According to r2SCAN, C15 LaRh₂ has a ρ of 10.22 g cm⁻³, an energy above the convex hull of competing phases of -107 meV/atom, a cohesion energy of 5.67 eV per atom and a DOS(EF) of 0.41 per eV per atom.
At the HSE06 level, LuSBr [Pmmn, no. 59] shows a theoretical minimum direct band gap of 3.81 eV.
At the r²SCAN+U level, BeMnSiO4 [Pc] shows a ρ of 3.41 g cm⁻³.
At the HSE06 level, RuTeSe [Pmn21] shows a theoretical minimum direct band gap of 1.62 eV.
At the HSE06+D3 level, rhombohedral cesium lead fluoride shows a theoretical minimum direct band gap of 4.79 eV, a ρ of 6.06 g cm⁻³ and an energy above the convex hull of competing phases of -18 meV/atom. In the lab, CsPbF3 (Pm-3m) shows a density of 6 g/cm³.
According to PBE, Ag₂SeS₄ [Fmm2, no. 42] has a theoretical bandgap of 1.79 eV.
At the r2SCAN level, NbFeBe₄ [Cmmm, no. 65] shows a mean atomic volume of 10.1 A^3/atom.
According to HSE06 with spin-orbit coupling, Cs2CdIBr3 [P21/m] has a direct–fundamental bandgap difference ΔEg in HSE06 with SOC of 0.00 eV.
At the r²SCAN+rVV10 level, RbNi₃AlO₈ [Cm, no. 8] shows a magnetization M of 0.00 μB per atom.
According to r2SCAN, LiFeO2 [I-42d] has a magnetization M of 0.00 μB per atom.
According to r²SCAN+rVV10, Li₂SiTeO₆ [P-31c, no. 163] has a shear modulus of 60.2 GPa and a modulus of elasticity in tension of 154 GPa.
According to r2SCAN, RbCo₄O₈ [I4/m, no. 87] has a heat of formation of -1.33 eV per atom.
At the r2SCAN level, YRh₂Sn [Fm-3m, no. 225] shows a highest magnetic moment on any atom of 0.38 μB, a spontaneous magnetization of 0.12 T, a magnitude of the spin polarization at the Fermi level of 18 % and an E(lowest non-FM order) − E(FM) of 10.9 meV per magnetic atom.
According to r2SCAN, LaNi₂Ge₂ [I4/mmm, no. 139] has a ρ of 7.70 g cm⁻³, an energy above the convex hull of competing phases of -25 meV/atom, a cohesion energy of 4.90 eV per atom and a DOS(EF) of 0.79 per eV per atom.
At the r²SCAN+D4 level, IrTeCl [P6₃mc, no. 186] shows a heat of formation of -0.46 eV per atom.
According to PBE, lithium permanganate [Cmcm, no. 63] has a ρ of 2.68 g cm⁻³, an energy above the convex hull of competing phases of -60 meV/atom and a cohesion energy of 4.50 eV per atom.
According to r2SCAN, UTaCN [Pnma, no. 62] has a ρ of 14.22 g cm⁻³, an energy above the convex hull of competing phases of 3 meV/atom, a cohesion energy of 7.55 eV per atom and a DOS(EF) of 0.61 per eV per atom.
According to r2SCAN, W₂IrB₂ [Pnnm, no. 58] has a shear modulus of 163 GPa and a modulus of elasticity in tension of 423 GPa.
According to r²SCAN+rVV10, strontium pyroarsenate [C2/m, no. 12] has a mean atomic volume of 16.0 A^3/atom.
According to r²SCAN+rVV10, Ag₃FeI₆ [R-3, no. 148] has a ρ of 6.18 g cm⁻³, an energy above the convex hull of competing phases of 46 meV/atom and a cohesion energy of 2.56 eV per atom.
According to r2SCAN, Ta₂BeB₆ [P6mm, no. 183] has a magnetization M of 0.00 μB per atom.
At the r²SCAN+rVV10 level, MnCoP [P4/nmm] shows a theoretical bandgap of 0.00 eV.
According to r2SCAN, cubic yttrium hydride oxide [F-43m, no. 216] has a heat of formation of -2.50 eV per atom.
At the a study of an altermagnet's splitting in HSE06 (with r²SCAN+U's k-mesh correction) level, CoBr2 [Pnnm] (remark: from a coarse k-mesh) shows a mean altermagnetic spin-splitting energy calculated with the HSE06 hybrid functional of 0.060 eV.